| formula | symmetry | functional | calculated E_gap [eV] |
|---|---|---|---|
| InBN2 | P-62m | GW (G0W0@PBE) | 1.79 |